Computed values

According to r2SCAN meta-GGA, an O atom (neighbours Ga at 1.89 Å (which has 4 O), Zn at 1.91 Å (4 O), In at 2.13 Å (5 O); 2.3 Å from the defect) at an O vacancy (charge +2; the missing O was bonded to 1 In, 1 Ga and 1 Zn; nearest metals In at 2.3 Å, Zn at 2.5 Å, Ga at 2.7 Å, In at 3.4 Å and In at 3.5 Å) in amorphous oxide with a metal composition of In:Ga:Zn = 1:1:4 (remark: not checked against measurements; a learned potential made the glass; without the cell's charged background, about 0.2 eV higher per unit of positive charge; with the core hole its sign may differ) has an initial-state O 1s binding energy relative to the average for oxygen in the defect-free film of 0.11 eV and an O 1s binding energy shift in the initial-state approximation, relative to the same atom without the defect of 0.77 eV.
According to PBEsol (partly with r2SCAN force constants) + T-matrix and Boltzmann transport, a Ta_B center in zinc blende BP (charge state +2, off-center Ta, free-carrier scattering neglected, defect concentration 1×10²⁰ cm⁻³) (remark: the same calculation in r2SCAN missed its lab check on dopants that give free carriers; from a small supercell, whose images affect the defect strongly) has an average phonon-defect scattering rate at 1.5 THz due to force-constant changes only of 0.14 ns⁻¹, an average phonon-defect scattering rate at 2 THz due to force-constant changes only of 0.46 ns⁻¹, an average phonon-defect scattering rate at 3 THz due to force-constant changes only of 2.5 ns⁻¹, an average phonon-defect scattering rate at 4 THz due to force-constant changes only of 9.4 ns⁻¹, an average phonon-defect scattering rate at 6 THz due to force-constant changes only of 150 ns⁻¹ and an average phonon-defect scattering rate at 8 THz due to force-constant changes only of 150 ns⁻¹.
At the PBEsol on HSE06 geometries level, a Si dangling bond (backed by three Si, a centre of the Pb family) (charge -1; 0.3 Å into the Si from the interface; nearest its centre are Si at 0.0 Å, Si at 2.4 Å and Si at 2.4 Å) in a stack of SiO2 on Si(111) (remark: atoms' shifts narrowly missed their lab check; one small model of the interface) shows an initial-state Si 2p binding energy shift due to the defect, for a single atom 0.0 Å from the defect centre of -1.07 eV, a defect-induced Si 2p BE shift without final-state effects (mean of 3 atoms 2.4 Å from the defect center) of -0.50 eV, an initial-state Si 2p binding energy shift due to the defect, for a single atom 3.7 Å from the defect centre of -0.39 eV, an initial-state O 1s binding energy shift due to the defect, for a single atom 3.7 Å from the defect centre of -0.37 eV, a defect-induced Si 2p BE shift without final-state effects (mean of 3 atoms 3.8 Å from the defect center) of -0.39 eV and a defect-induced Si 2p BE shift without final-state effects (mean of 2 atoms 3.9 Å from the defect center) of -0.38 eV.
According to DFT (PBEsol), polar orthorhombic (Pca21) HfO2 with Ba on 6.25% of the cation sites and compensating vacancies on 3.12% of the O sites (stress-free, one quasi-random Hf30Ba2O62 cell, single domain, axis 1 the long one and 3 along the polarization as counted from fluorite) (remark: not checked against measurements) has an elastic stiffness constant C11 of 343 GPa, an elastic stiffness constant C22 of 324 GPa, an elastic stiffness constant C33 of 336 GPa, an elastic stiffness constant C23 of 107 GPa, an elastic stiffness constant C13 of 103 GPa and an elastic stiffness constant C12 of 126 GPa.
According to HSE06 ΔSCF on r2SCAN geometries, an In atom (with a share of the trapped electrons; neighbours O at 2.12, 2.27 and 2.35 Å; nearest metal Zn at 3.06 Å; 4.08 Å from the defect) at interstitial H (charge -1; as a hydroxyl; nearest metals Ga at 2.4 Å, Zn at 2.8 Å, In at 2.9 Å, Ga at 3.0 Å and Ga at 3.2 Å) in a-InGaZnO4 at a low density of 5.24 g/cm³ (remark: not checked against measurements; a learned potential made the glass; it may ionize in a larger cell; metals trap two of the electrons, and in HSE06 such forms are almost never as stable as charge +1; includes a lasting rearrangement of the glass; without the cell's charged background, about 0.2 eV higher per unit of positive charge) has an In 3d core-level shift (CLS) from the mean In binding energy in the pristine film of -1.03 eV.
According to ωB97M-V//PBE0-D3(BJ), the gas-phase reaction Si(OEt)4 + HF → SiF(OEt)3 + EtOH (remark: not checked against measurements; the barrier from the reactants' complex may be much higher) has an enthalpy of activation, ΔH‡, at T = 298 K for a single step, with separated reactants as the zero of enthalpy of 47.2 kJ mol⁻¹, a Δ‡G (one step, 298 K, 1 bar, from separated reactants) of 92 kJ mol⁻¹, a Δ‡G (one step, 500 K, 1 bar, from separated reactants) of 122 kJ mol⁻¹ and a Δ‡G (one step, 700 K, 1 bar, from separated reactants) of 153 kJ mol⁻¹.
At the HSE06 hybrid DFT level, t-phase Hf0.5Zr0.5O2 (space group P42/nmc) with 12.5 cation% La and 12.5 cation% Ta (relaxed lattice parameters and positions (zero stress), one Hf12Zr12La4Ta4O64 SQS, no configurational averaging) (remark: not checked against measurements; the tetragonal cell is distorted, and is tetragonal only on average) shows a shortest pseudocubic lattice parameter of 5.145 Å, a middle pseudocubic lattice parameter of 5.163 Å and a longest edge of the pseudocubic cell of 5.295 Å.
At the rev-vdW-DF2 with HSE06 band edges level, Er on Ge's site in diamond-cubic Ge (Fd-3m) (with the pure elements as reservoirs) (remark: an unsure finite-size correction; the guest's 4f shell is frozen; not checked against measurements) shows an E_form (E_F at midgap) of 0.85 eV and a lowest-formation-energy charge state at midgap of -1 e.
According to PBE0-D3(BJ), the gas-phase reaction GaMe2(OH) → GaMe2 + OH (remark: not checked against measurements) has a BDE_298 of 441.2 kJ mol⁻¹ and a ΔS of reaction at T = 298 K and p = 1 bar of 147 J/(mol K).
According to r2SCAN meta-GGA, 4H-SiC:Al (P63mc, [Al] = 1.0×10²¹ cm⁻³, 2.08% of Si sites) (periodic array of neutral dopants, site beside 4 C (hexagonal), at the undoped r2SCAN lattice, site symmetry 3m) (remark: not checked against measurements; another form is close in energy, and other methods may prefer it) has an average distance from Al to its nearest neighbors of 1.975 Å, a shortest Al nearest-neighbor distance of 1.974 Å, a longest first-neighbour distance around the aluminum atom of 1.978 Å, a displacement of the Al atom from its ideal lattice site of 0.00 Å, a mean nearest-neighbour distance at the substitution site in the pristine host of 1.888 Å and an average linear lattice strain if the cell were allowed to relax of 0.118 %.
At the HSE06-D3//r2SCAN+rVV10 level, SiH2Cl2 adsorbate on a clean wurtzite ZnO(10-10) slab (not dissociated, surface concentration 0.75E14 cm-2) (remark: not checked against measurements; partly dissociated, with a bond stretched by over 18%; a bond of the surface opens) shows an E_ad (negative values indicate attraction to the surface) of -2.89 eV.
At the rev-vdW-DF2//r2SCAN+rVV10 level, tetrakis(dimethylamido)hafnium adsorbed on a full inhibitor layer of bis(dimethylamino)dimethylsilane (bound by SiMe2(NMe2)2 + H* → SiC4H12N* + C2H7N; 2.1 per nm²) on non-crystalline SiO2 with 4.1 surface OH groups per square nanometer (1.45 nm² supercell) (remark: not checked against measurements; one patch of a glass that a learned potential made; the slab has a lower form) shows an energy of molecular adsorption, with negative values meaning bound of -0.63 eV.
At the LAK on r2SCAN geometries level, an O atom (bonded to 2 In, 1 Ga and 1 Zn; 2.76 Å from the defect) at an O vacancy holding one H (charge +1; as H on metal; the missing O was bonded to 3 In; nearest metals In at 2.1 Å, In at 2.1 Å, In at 2.6 Å, In at 3.3 Å and Zn at 3.5 Å) in amorphous oxide with a metal composition of In:Ga:Zn = 2:1:2 (remark: such values missed their lab check; a learned potential made the glass; the sign means little, as η is near 1) shows a ¹⁷O quadrupolar coupling constant C_Q of -3.17 MHz.
According to r2SCAN meta-GGA, H migration by the interstitial mechanism in Cu2O (Pn-3m) (path: the lowest for long-range travel, charge +1) (remark: not checked against measurements) has a migration energy E_m at ΔV/V_0 = -1.5% (hydrostatic) of 0.291 eV, a migration energy E_m at ΔV/V_0 = +1.5% (hydrostatic) of 0.257 eV, a diffusion barrier with -2% equibiaxial strain applied in the (001) plane (most favourable orientation) of 0.321 eV, a diffusion barrier with +2% equibiaxial strain applied in the (001) plane (most favourable orientation) of 0.266 eV, an activation energy for migration in the most favorable orientation, uniaxially stressed along [110] to -1% strain of 0.275 eV and an activation energy for migration in the most favorable orientation, uniaxially stressed along [110] to +1% strain of 0.271 eV.
At the rev-vdW-DF2 level, SiFI2/RuSi(110) (CsCl-type, Ru/Si-terminated) (remark: this method missed its lab check) shows a formation energy w.r.t. HF(g) + SiH4(g) + HI(g) + H2(g) of -4.75 eV.
At the r2SCAN meta-GGA level, a Si dangling bond (backed by three Si, a centre of the Pb family) near the interface of SiO2 on fully strained Si0.75Ge0.25(110) (a_∥ = a_Si) (within Si0.75Ge0.25, 1.0 Å from interface no. 1) (remark: one site in one model; the same calculation in HSE06 failed its lab check on Si and SiC) shows a Fermi level position above the Si0.75Ge0.25 VBM where the stable charge state changes between 0 and -1 of 0.41 eV.
At the HSE06 on r2SCAN geometries level, a Ga atom (with a share of the trapped electrons; neighbours O at 1.86, 1.97, 1.99 and 1.99 Å; nearest metal In at 2.78 Å; 1.85 Å from the defect) at an O vacancy (charge 0; the missing O was bonded to 2 In and 1 Ga; nearest metals In at 1.6 Å, Ga at 1.9 Å, In at 2.0 Å, Ga at 3.2 Å and Ga at 3.2 Å) in amorphous oxide with a metal composition of In:Ga:Zn = 1:3:2 (remark: such values missed their lab check; a learned potential made the glass; the sign means little, as η is near 1) shows a quadrupole interaction constant C_Q of the ⁷¹Ga nucleus of 5.8 MHz and an electric field gradient asymmetry parameter of 0.93.
According to PBEsol on rescaled r2SCAN geometries (VASP), Ge on As's site at the extrinsic stacking fault on (111) in GaAs (F-43m) (q = -1) (remark: not checked against measurements; uncertain by about 0.005 eV from the potential step across the fault) has a dopant segregation energy at the site closest to the fault plane, taken from the side of the polar fault with the lower dopant energy, negative values meaning segregation is favored of 0.012 eV and a minimum segregation energy over sites near the planar fault, for the side of the polar fault on which the defect has the lower energy, negative if bound to the fault of 0.009 eV.
According to RPBE ΔSCF on r2SCAN+rVV10 geometries, a surface Si atom (bonded to 4 Ni and Si, and to Si of the adsorbate; 0.1 Å above the adsorbate-free surface's top heavy atom) beside reacted Si2Cl6 (split into Cl4Si2 (on Ni and Si) and 2 × Cl (on Si)) on bare NiSi (010) substrate (Pnma axes, b < a, c) (adsorbate coverage of 0.89 per nm²) (remark: its lab check passed, but had no case like this; the thin slab distorts; the surface is metastable, as it has a lower form; other products may be lower) has a Si 2p3/2 core-level binding energy (CLBE, Fermi-level reference, aligned to one measured peak) of 99.10 eV and a silicon 2p3/2 core-electron binding energy shift (ΔCEBE) from the same level in the substrate of -0.58 eV.
At the ωB97M-V//ωB97X-D3(BJ) level, gaseous TiCpMe3 (name: (cyclopentadienyl)trimethyltitanium) shows a Ti-centred 3d character of the orbital holding the additional electron in the structurally relaxed anion of 86 %, a C-centred 2p character of the orbital holding the additional electron in the structurally relaxed anion of 6 %, a H-centred 1s character of the orbital holding the additional electron in the structurally relaxed anion of 4 % and an RMS radius of the excess-electron orbital in the relaxed anion of 1.3 Å.
According to HSE06-D3(BJ)//r2SCAN+rVV10, the reaction N-H* + Ru(EtCp)2 → N-Ru(EtCp)* + EtCpH (Ru(EtCp)2 = bis(ethylcyclopentadienyl)ruthenium) at a full inhibitor layer of butyltrihydroxysilane (bound by Si(nBu)(OH)3 + NH2* → SiC4H11O3* + NH3; 3.4 per nm²) on amorphous Si3N4 film surface with NH2 and NH site densities of 4.3 and 4.3 nm⁻², respectively (1.16 nm² supercell) (remark: not checked against measurements; from a constrained structure, not a true saddle; its edge-sharing tetrahedra may be unusually reactive; one patch of a glass that a learned potential made; the slab has a lower form) has an apparent barrier (transition state vs. separated reactants) of 5.77 eV, a transition-state energy relative to the adsorbed state of 6.70 eV and a shift of the transition-state energy by the inhibitor, inhibited less uninhibited surface, each at its best site of 4.09 eV.
At the rev-vdW-DF2 level, TiI adsorbed on Si-terminated C54-TiSi2(111) precovered with 8.8 Si per nm² (1.36 nm² cell) shows a net charge of the adsorbed species by Bader analysis of 0.77 e, a work function change upon adsorption, ΔΦ of 0.20 eV and a highest-frequency harmonic mode of the adsorbate of 292 1/cm.
According to HSE06 hybrid DFT, YMg4Cu (Cmmm) (r2SCAN-relaxed structure, c < a < b) has a mean Fermi velocity v_F of 5.99 ×10⁵ m/s.
At the RPBE//rev-vdW-DF2 level, CO adsorbed on the Mo (110) facet (remark: the same calculation in rev-vdW-DF2 missed its lab check on binding energies) shows a ΔG_ads (harmonic approximation, 200 °C, 10 Pa) of -0.31 eV, a ΔG_ads (harmonic approximation, 300 °C, 10 Pa) of -0.08 eV and a ΔG_ads (harmonic approximation, 400 °C, 10 Pa) of 0.15 eV.
According to HSE06 on r2SCAN geometries, the perfect screw dislocation in GaSb (F-43m) (Burgers vector 1/2⟨110⟩, line along ⟨110⟩, core structure: shuffle set, in the middle of a six-membered ring, dipole array with cores 21 Å apart) (remark: the same calculation in r2SCAN missed its lab check; the lowest core is split in two, so its energy depends on the cell) has a core energy relative to the lowest-energy core structure in r2SCAN of 0.111 eV/Å.
According to LAK + Landauer transport, W at the (10-11)[1-210] symmetric tilt grain boundary in hcp Ru (substituting for Ru, 1.52 solute atoms per nm²) (remark: the same calculation in r2SCAN missed its lab check on pure metals' clean boundaries; may not be converged) has an increase in resistance-area product over the clean boundary of 0.046 fΩ m², an ASR (area-specific resistance) of 0.334 fΩ m², an average probability of electron reflection of 35.2 % and a conductance per area from the Landauer formula of 1.055 ×10¹⁵ S/m².
At the ωB97M-V without VV10//ωB97X-D3(BJ) level, gaseous GeMe(NH2)2 (name: diamido(methyl)germanium) shows an electric dipole moment of 1.22 D.
According to ωB97M-V//PBE0-D3(BJ), the gas-phase reaction Ta(NtBu)(NMe2)3 + NH3 → Ta(NtBu)(NH2)(NMe2)2 + HNMe2 (remark: not checked against measurements) has a 298 K reaction enthalpy of 11.8 kJ mol⁻¹, a G(products) − G(reactants) at 298 K and 1 bar of 0.0 kJ mol⁻¹, a G(products) − G(reactants) at 500 K and 1 bar of -9 kJ mol⁻¹ and a G(products) − G(reactants) at 700 K and 1 bar of -18 kJ mol⁻¹.
According to LAK + Landauer transport, two MnP-type PtSi(010) crystals separated by 7 atomic planes of rock-salt TaN(111) with Ta termination (lowest layer named first, shared in-plane supercell holding 1:4:1 surface cells, peak strain 2.9%, angle between close-packed rows across the lower interface 15°, across the upper 15°) (remark: the same calculation in r2SCAN missed its lab check on sharp joins of pure metals; an idealized interface; a layer is distorted or partly rebuilt) has an ASR (area-specific resistance) of 4.01 fΩ m², an average probability of electron reflection of 62.3 % and a conductance per area from the Landauer formula of 0.1553 ×10¹⁵ S/m².
At the a collision-limit estimate on ωB97M-V//PBE0-D3(BJ) level, the gas-phase reaction VI4 → VI3 + I (remark: not checked against measurements; unsure, as CCSD(T) disagrees) shows an upper bound on log10(k∞/s⁻¹) at 200 °C of 3.2, an upper bound on log10(k∞/s⁻¹) at 300 °C of 5.7 and an upper bound on log10(k∞/s⁻¹) at 400 °C of 7.5.
At the DD-PBE0 on HSE06 geometries level, V_Hf–H_i in zircon-type HfSiO4 (charge 0, spin 1/2, about C1 symmetry, nucleus: Si with 4 O at 1.60 to 1.70 Å, 1.7 Å from the atom with the most spin) (remark: this charge is never the stable one) shows an integrated spin magnetization in the atom's Voronoi volume of -0.005 electrons.
At the r2SCAN meta-GGA level, AlAs (F-43m) (in tension along [100], other stresses relaxed) shows an E_strain at tensile strain ε = 1% of 0.6 meV/atom, an E_strain at tensile strain ε = 2.5% of 3.7 meV/atom, an E_strain at tensile strain ε = 5% of 15.2 meV/atom, an E_strain at tensile strain ε = 7.5% of 34.7 meV/atom, an E_strain at tensile strain ε = 10% of 62.4 meV/atom and an E_strain at tensile strain ε = 12.5% of 98.5 meV/atom.